We ran r2SCAN+rVV10//rev-vdW-DF2 on the reaction RhCp(CO)* → Rh(CO)* + (Cp)* on Rh(100) (remark: the same calculation in rev-vdW-DF2 missed its lab check; a ligand is bound by another atom than usual; an adsorbate's ring lies on the surface, and has nearly left its metal) and found that its barrier height from the adsorbed reactant to the transition state is 0.63 eV. When h-BN-like AlN with 6.25% Hf and 2.08% compensating vacancies on the cation sublattice, constrained to be planar (εxx = εyy = +2% referred to the wurtzite phase's (0001) plane, one SQS realization, Al44Hf3N48) is calculated with r2SCAN+rVV10, the unit-cell volume per cation site is 19.40 Å³, the c/a axial ratio is 1.366 and the in-plane film stress, averaged over the two in-plane directions (tensile > 0) is -16.9 GPa.